First-principles data

ωB97M-V//r2SCAN+rVV10 gives the etch step (*Si)2Si(OH)2 + HF(g) → (*Si)SiF(OH)2 + *SiH (HF breaking the Si-Si back bond; once the site has reacted with 1 H2O) on (2×1) Si(100) with H on every dimer atom, one each (surface unit cell of 1.18 nm²) (remark: not checked against measurements) an adsorption energy of the reactant in the initial state, negative when bound of -0.41 eV and a product energy with respect to the separated reactants of -1.37 eV.
r2SCAN+rVV10 predicts that the etch step (*O)2SiF2 + FNO(g) → (*O)SiF3 + *ONO (FNO breaking the Si-O back bond) on α-quartz SiO2(0001) with 9.7 F per nm² (1.44 nm² cell) (remark: not checked against measurements) has an energy of adsorption before reaction (negative = favourable) of -0.24 eV and an energy of reaction (infinitely separated reactants to product) of 0.13 eV.